First-principles data

[GGA-PBEsol] La₂BiSb [P4/mmm, no. 123]: aggregate shear-wave velocity VS = 2.007 km s⁻¹, Debye temperature from elastic constants = 204.7 K
[PET-OMAD-S (machine-learned potential)] Zn₄Se₃S [P4̄3m, no. 215]: aggregate shear-wave velocity VS = 2.392 km s⁻¹, Debye temperature from elastic constants = 286.0 K